Simulation summary

Within PW91, Cu$_{3}$AlSc$_{4}$ (space group Im$\bar{3}$m, #229) is found to have a computed energy band gap of 0.00 eV.

A neutral vacant hafnium site (next to 3 C and 3 N) in Zr$_{2}$Hf$_{4}$C$_{3}$N$_{3}$ (space group Cm, #8) (24-atom supercell, elemental reference states) was studied in DFT (LDA) (remark: doubtful: it includes the strain energy of another functional's geometry), where its formation energy equals 6.63 eV.

Within vdW-DF, SrLi$_{4}$ (space group P6$_{3}$/mmc, #194) is found to have a density of states within about 0.4 eV of the Fermi energy of 0.618 states/eV per atom.

Y4P2Se3 (space group P-43m) was studied in DFT-PBE, where its directionally averaged hole effective mass (harmonic mean) equals 0.215 m_e, its G$_{H}$ equals 6.56 GPa, its VRH-averaged elastic modulus E equals 18.70 GPa, its elastic stiffness constant C$_{11}$ equals 63.21 GPa, its elastic stiffness constant C$_{12}$ equals 30.09 GPa and its elastic stiffness constant C$_{44}$ equals 3.13 GPa.

The (0001) face of Pt$_{2}$Si$_{3}$ (space group P6$_{3}$/mmc, #194) (6.0 Å thick film) was studied in DFT-PBE (remark: doubtful), where its density of states within about 0.2 eV of the Fermi energy equals 0.311 states/eV per atom.

Within DFT-HSE06, SnHfSe$_{2}$S$_{2}$ (space group P1, #1) (remark: doubtful: it includes the strain energy of another functional's geometry) is found to have a mixing enthalpy with respect to Pc HfSnS$_{4}$ and Pc HfSnSe$_{4}$ of 16.55 meV/atom.

InSc$_{2}$YN$_{4}$ (space group I$\bar{4}$m2, #119) was studied in HSEsol, where its computed E$_{g}$ (direct) equals 1.756 eV.

Within LAK, Al$_{8}$Ni$_{2}$Co$_{4}$RhPt (space group I4/mmm, #139) (remark: doubtful: it includes the strain energy of another functional's geometry) is found to have a formation enthalpy of -0.66 eV per atom.

A 2D sheet of α-GeSe (thickness of 2 layers) was studied in GLLB-SC (remark: doubtful), where its directionally averaged hole effective mass (harmonic mean) equals 0.226 m_e.

Within MACE-MPA-0 (machine-learned potential), TlSe (space group P63/mmc) is found to have a formation enthalpy of -0.20 eV per atom. As measured, TlSe (tetragonal, I4/mcm) has a formation enthalpy of -61.1 kJ/mol (298 K).

Within DFT-PBEsol, BiGaFeMn (space group Pmn2$_{1}$, #31) is found to have a computed energy band gap of 0.00 eV.

The (110) face of B2 CsCl (8.6 Å thick film) was studied in DFT-PBEsol, where its E$_{vac}$ − E$_{VBM}$ equals 5.43 eV. In experiments on CsCl (Pm-3m), the ionisation energy is 7.71 eV (photoelectric threshold).